Calculated properties

Crystal, Symmetry, System, Theory, Remark, Result
bixbyite Y2O3, -, "N substitutional on O (NO), charge +3, spin 1, about C1 symmetry, nucleus: O with 1 N at 1.26 Å and 3 Y at 2.38 to 2.65 Å, 1.26 Å from the atom with the most spin", hybrid DFT (HSE06), this charge is never the stable one, ¹⁷O HFC principal value A_ii (lowest in magnitude) 24.3 MHz; intermediate-magnitude principal value of the ¹⁷O hyperfine tensor -45.0 MHz; ¹⁷O A-tensor eigenvalue of largest magnitude -50.6 MHz; core-polarisation term of the isotropic ¹⁷O HFCC 38.7 MHz
NiAl, "Pm-3m, cubic", "[001](110) slip, ε_zz = +3% (z ∥ plane normal), enthalpy at the corresponding fixed σ_zz", RPBE on r2SCAN geometries, not checked against measurements, "γ_usf, relaxed parallel as well as perpendicular to the slip plane 516 mJ/m²"
the gas-phase ion-pair formation e⁻ + In(OH) → In⁺ + OH⁻ + e⁻, -, -, r2SCAN-D4//ωB97X-D3(BJ), not checked against measurements, thermochemical reaction threshold ΔE(0 K) 8.26 eV
H3PO4-induced splitting of Ge(OH)3-OGe(OH)3 (GeO2 model cluster) at its Ge–O bond under aqueous conditions, -, "extra explicit waters: 3, etchant: 1 M, mechanism: associative", ωB97M-V/C-PCM//B3LYP-D4, this method missed its lab check, "ΔG(separated reactants → reactant complex) at 25 °C 11.3 kJ/mol; Gibbs free energy change at 25 °C from the separated reactants to transition state 1 (Ge-O bond-forming step) 10.5 kJ/mol; ΔG of the adduct intermediate with respect to the separate reactants at 25 °C 8.1 kJ/mol; Gibbs free energy ΔG at 25 °C of the second transition state, in which the Ge–O bond breaks and H is transferred, referenced to infinitely separated reactants 40.3 kJ/mol; free energy of the product complex with respect to the isolated reactants at 25 °C 31.1 kJ/mol"